First-principles data

When GeSi8C (space group R3m, no. 160) (on the lattice of SnSi8C) is calculated with DFT-LDA, the density of states within about 0.2 eV of the Fermi level is 0.056 states/eV per atom.
When Ti2ZrMoSe8 (space group C2/m) (+1.5% biaxial strain in the (100) plane) is calculated with HISS, the theoretical band gap is 0.00 eV.
When Mn2AlSi (space group I4/mmm) (spins ferromagnetic) is calculated with DFT-LDA, the net moment is 0.94 μB per atom.
We ran DFT (r2SCAN) on TaNbB3 (space group Amm2) and found that its density of states within about 0.2 eV of the Fermi level is 0.250 states/eV per atom.